According to PBEsol, the (100) surface of Pb$_5$Se$_4$Te [C2/m, monoclinic] (6.3 Å thick) has an electron affinity (EA) of 4.14 eV.
According to PBEsol, the (010) surface of NiPt$_3$Si$_4$ [P2$_1$/m, monoclinic] (5.3 Å thick) has a γ$_{surf}$ of 1.77 J/m^2.
In experiments on GaP (F-43m), the band gap is 2.3 eV (p-type). At the r2SCAN level, Ge substituting for P in zinc-blende GaP [F-43m] (12.5% Ge) shows a calculated largest E$_g$ near the Fermi energy of 1.353 eV and a calculated gap between the highest occupied and lowest unoccupied levels of 0.000 eV.
At the r2SCAN level, Ge$_5$MgO$_6$ [Pmm2, orthorhombic] shows a hole effective mass (harmonic mean over directions) of 0.918 mₑ.
At the r2SCAN level, In₃GaAlSb₅ [No. 6] shows a mixing energy relative to Ga$_4$AlSb$_5$ and In$_4$AlSb$_5$ in the Cm structure of 7.628 meV atom⁻¹.
According to SCAN, As substituting for Ge in GeSi3 [R3m] (1 in 7) (remark: doubtful: it includes the strain energy of another functional's geometry) has a substitution energy of 0.46 eV.
According to LDA, the (100) surface of TiSi (titanium monosilicide) [Cmmm, orthorhombic] (10.9 Å thick) (remark: doubtful: it includes the strain energy of another functional's geometry) has a γ$_{surf}$ of 2.01 J/m^2.
According to HSE06@PBE, GeS$_2$Sn [P2$_1$/m, monoclinic] has a calculated energy band gap of 1.30 eV.
At the PBEsol level, the (10$\bar{1}$0) surface of Al$_3$O$_6$Sc [P$\bar{3}$m1, trigonal] (8.2 Å thick) shows an electron affinity (EA) of 3.26 eV.
According to rev-vdW-DF2, a two-dimensional (2D) nanosheet of Fe$_6$SSe$_5$ [Pm, monoclinic] (2-layer-thick film) (remark: doubtful) has a calculated energy band gap of 0.00 eV.
At the WC level, the (100) surface of Si$_2$TiZr [Pmn2$_1$, orthorhombic] (5.6 Å thick) shows a density of electronic states g(E) within roughly 0.2 eV on either side of the Fermi level of 0.543 states/eV per atom.
According to PBEsol0, a Co$_{Ga}$ center in Ag$_2$AlGaS$_4$ [I$\bar{4}$, tetragonal] (1 out of 5) has a calculated gap between the highest occupied and lowest unoccupied levels of 1.598 eV, a total spin magnetic moment of the cell of 4 μ_B and a largest single-site spin moment (m$_{max}$) of 2.614 μ_B.
At the r2SCAN level, C$_2$GeSi$_2$Sn [P3m1, trigonal] shows a density of electronic states g(E) within roughly 0.4 eV on either side of the Fermi level of 0.092 states/eV per atom.
According to HSE06@PBE, BrClK$_2$ [P4/mmm, tetragonal] has a calculated energy band gap of 5.76 eV.
According to r2SCAN, AgAl$_2$Co [P4/mmm, tetragonal] has a density of electronic states g(E) within roughly 0.4 eV on either side of the Fermi level of 0.248 states/eV per atom, a spin polarization around the Fermi energy of 12.99 % and a largest single-site spin moment (m$_{max}$) of 0.768 μ_B.
At the SevenNet-l3i5 (machine-learned potential) level, Cu$_3$Fe [P4/mmm, tetragonal] shows a bulk elastic modulus of 186 GPa.
When BN (cubic, F-43m) is measured, the electron affinity is -0.3 eV. According to rVV10, a two-dimensional (2D) nanosheet of BN (boron nitride) [P$\bar{6}$m2, hexagonal] (4-layer-thick film) (remark: doubtful) has an electron affinity (EA) of 1.61 eV.
According to WC, the (001) surface of CdSb [Pbca] (4.3 Å film) has an IP of 4.40 eV.
According to HSE06, a V$_{Ge}^{0}$ center (next to 3 Ge and 1 Si) in Ge$_3$Si$_{11}$ [R3m, rhombohedral] (42-site supercell) (remark: doubtful: the moment doesn't fit the electron count, so bands are partly filled on this k-mesh) has a calculated gap between the highest occupied and lowest unoccupied levels of 0.000 eV, a total spin magnetic moment of the cell of 1 μ_B and a largest single-site spin moment (m$_{max}$) of 0.131 μ_B.
At the PBE+U level, FMnO [Pnma, orthorhombic] shows a net magnetization of 1.33 Bohr magnetons per atom.
At the LDA level, a Sn$_{In}$ center (site 2 of 2) in GaIn$_2$P$_3$ [P3m1, trigonal] (1 out of 8) shows an a of 4.036 angstrom, a lattice parameter c of 9.883 angstrom, a doped-site bond distance d$_{avg}$, averaged over the 4 nearest neighbours of 2.516 angstrom and a volume change per atom of 0.740 %.
According to PBEsol, the (10-10) surface of wurtzite MgO [P63mc] (5.7 Å film) has an average nearest-neighbor distance ⟨d$_{NN}$⟩ of 1.898 angstrom, a slab thickness between the outermost nuclei of 3.679 angstrom and a smallest interatomic separation of 1.886 angstrom.
According to MACE-MPA-0 (machine-learned potential), NbTa [Pm$\bar{3}$m, cubic] has a bulk elastic modulus of 174 GPa.
At the LDA level, the (100) surface of Co2NiSi6 [Immm] (5.6 Å film) shows a calculated energy band gap of 0.00 eV.
At the PBE0@PBE level, the (11$\bar{2}$0) surface of Mg$_2$N$_2$Sr [P$\bar{3}$m1, trigonal] (3.6 Å thick) shows a calculated energy band gap of 2.12 eV.
According to PET-MAD-S 1.6+D3(BJ) (machine-learned potential), a two-dimensional (2D) nanosheet of SSeW [C2/m, monoclinic] (layer number N = 1) has a cleaving energy of 0.45 J/m^2.
At the PBE level, the (110) surface of HfSi$_4$Ti [F222, orthorhombic] (8.5 Å thick) (remark: doubtful: it includes the strain energy of another functional's geometry) shows a γ$_{surf}$ of 2.22 J/m^2.
According to PBEsol, the (10$\bar{1}$0) surface of CdMg$_{10}$Pb [P$\bar{6}$2m, hexagonal] (4.8 Å thick) has a γ$_{surf}$ of 0.80 J/m^2.
According to PBE, AlN$_2$Sc [P4/mmm, tetragonal] has an a of 3.061 angstrom, a lattice parameter c of 4.348 angstrom, a D$_{calc}$ of 4.075 g/cm^3, an average nearest-neighbor distance ⟨d$_{NN}$⟩ of 2.164 angstrom and a smallest interatomic separation of 2.164 angstrom.
At the PBE level, Hf2TiNb3N6 [P3m1] shows a density of electronic states g(E) within roughly 0.4 eV on either side of the Fermi level of 0.325 states/eV per atom.
As measured, undoped Y2O3 (Ia-3) has a band gap of 5.6 eV (approximate value). At the HSE06@PBE level, a V$_{O}^{0}$ center in cubic yttrium oxide [Ia$\bar{3}$, cubic] (40-site supercell) shows a calculated largest E$_g$ near the Fermi energy of 3.837 eV and a calculated gap between the highest occupied and lowest unoccupied levels of 1.745 eV.
According to PBEsol, the (11$\bar{2}$0) surface of AgCu [R$\bar{3}$m, rhombohedral] (9.6 Å thick) has an electron work function of 4.29 eV.